Computed values

In3Al2SbTe6 (C2/m); LDA; average volume per atom 28 A^3/atom
Zr₃ZnPtNiAl₃ (P6̄, hexagonal); PBEsol; frequency of the lowest Γ-point optical mode (negative values denote imaginary frequencies) 107.5 1/cm